Compound	System	Theory	Remark	Result
a regular Si-Si bond with added 2 H near the interface of SiO2 on Si0.75Ge0.25(001) strained to Si	1.6 Å into the Si0.75Ge0.25 from interface 1	DFT-HSE06	one site in one model; one charge is only metastable; the defect moves or rebonds away from this site; its depth differs with its charge; this method missed its lab check	+2/+1 CTL relative to the Si₀.₇₅Ge₀.₂₅ VBM -0.79 eV
S on Si's site near the interface of pseudomorphic Si0.75Ge0.25 on Si(001)	site with 4 bonded Si neighbours, 2.1 Å into Si from interface 1	DFT-r2SCAN	one site in one model; the same calculation in HSE06 missed its lab check	+1/0 CTL relative to the Si₀.₇₅Ge₀.₂₅ VBM 0.39 eV
interstitial H defect in the near-interface region of a HfO₂/SiO₂/Si₀.₇₅Ge₀.₂₅(001) stack with the Si₀.₇₅Ge₀.₂₅ strained to match Si	0.6 Å into the amorphous SiO2 from interface 4, the lower (001) face of Si0.75Ge0.25 against SiO2, bonded to 2 Si at charge +1, bonded to 1 Si at charge -1	TASK	one site in one model; the same calculation in HSE06 missed its lab check	0/-1 CTL relative to the Si₀.₇₅Ge₀.₂₅ VBM 0.42 eV